{"compound": "isolated slab with 6 metal-atom layers built from bulk ferroelectric Pca21 Hf0.5Zr0.5O2 in the (001) orientation", "system": "polar axis c, Hf and Zr in alternate planes, with 1 × (3 O replaced by 2 N) on each face per 26 Å² cell, faces named by its polarization as cut", "method": "r²SCAN on r²SCAN+rVV10 geometries", "remark": "not checked against measurements; the film left that phase as it relaxed, and what it became depends on the search", "vacuum level at the polarization's positive face minus that at its negative face [eV]": 1.46}
{"compound": "isolated slab with 6 metal-atom layers built from bulk ferroelectric Pca21 ZrO2 in the (001) orientation", "system": "polar axis c, with 1 × (O added as a peroxide) on each face per 27 Å² cell, faces named by its polarization as cut", "method": "r²SCAN+rVV10", "remark": "not checked against measurements; the film left that phase as it relaxed, and what it became depends on the search", "vacuum level at the polarization's positive face minus that at its negative face [eV]": 0.00}